Computed values

O vacancy close to the o-HfO$_2$(100)/a-SiO$_2$ heterointerface, 3.0 Å into the amorphous SiO2 from interface 1, at a site bonded to 2 Si | HSE06 hybrid DFT (remark: one site in one model; this method missed its lab check) | isotropic HFCC (29Si) of the atom with the largest spin population, charge state +1 -1168.0 MHz
amorphous In-Ga-Zn oxide (In:Ga:Zn = 10:1:1), In atom (bonded to 6 O at 2.10 to 2.32 Å), defect-free, quenched sample 6 | r2SCAN with semicore states (remark: such values missed their lab check, which had only other elements; a learned potential made the glass) | ¹¹⁵In nuclear quadrupole coupling constant (C_Q) 231 MHz
hydroxylated α-quartz SiO$_2$(10-10) with 7.6 vicinal silanols nm⁻², etch step (*O)2SiF2 + H2O(g) → (*O)SiF2(OH) + *OH (H2O breaking the Si-O back bond; once the site has reacted with 1 HF), 1.31 nm² cell | HSE06-D3(BJ)//r2SCAN+rVV10 with a CCSD(T) cluster correction (remark: not checked against measurements) | adsorption energy of the pre-reaction complex (negative if exothermic) -0.67 eV | relative energy of the product (separated reactants = 0) -0.33 eV
removal of one chlorine atom from an isolated TaCl$_4$(OH) molecule to leave TaCl$_3$(OH) | CCSD(T)//ωB97X-D3(BJ) (remark: not checked against measurements) | D_0 3.82 eV
loss of one H atom from adsorbed CH$_2$ to the Al/Ru-terminated RuAl(110) surface, leaving CH* and H* | rev-vdW-DF2 | d$_{TS}$(C-H), breaking bond 1.40 Å | rigid-slab imaginary frequency at the first-order saddle point, given as a positive number 613 cm^-1 | Q$_{ads}$^TS (Bader, net) -0.68 e | zero-point energy correction to the forward activation energy -0.11 eV
tetragonal polymorph of Hf$_{0.75}$Zr$_{0.25}$O$_2$ (P42/nmc) with titanium replacing 3.12% of the host cations, stress-free, one quasi-random Hf23Zr8TiO64 cell | r2SCAN+rVV10 | volume per cation site 33.06 Å³
amorphous InGaZnO4 (cooled at 270 K/ps), In atom (neighbours O at 2.02, 2.06, 2.12 and 2.13 Å; H at 2.06 Å; nearest metal Zn at 3.27 Å; 2.06 Å from the defect) at an O vacancy holding one H (charge 0; as H on metal; the missing O was bonded to 1 In, 1 Ga and 1 Zn; nearest metals Ga at 1.3 Å, Zn at 2.2 Å, In at 2.3 Å, In at 3.1 Å and Ga at 3.5 Å) | r2SCAN meta-GGA (remark: a learned potential made the glass; it may ionize in a larger cell; this form is never the stable one in HSE06) | s-channel spin population in the atom's projector augmented-wave sphere 0.009 electrons | p spin population ρ$_p$ inside the atom's PAW sphere 0.011 electrons | d spin density integrated over the atom's PAW sphere 0.006 electrons
inward diffusion of O at the Al/Rh-terminated RhAl(110) surface, 1.3 O atoms/nm², from its most stable site up to 2.15 Å deep to that 2.15 to 4.3 Å deep | rev-vdW-DF2 (remark: not checked against measurements) | overall activation barrier E$_a$ (not ZPE-corrected) 0.38 eV | ZPE correction to the activation energy -0.01 eV | attempt frequency at 300 °C 3.3e+12 s⁻¹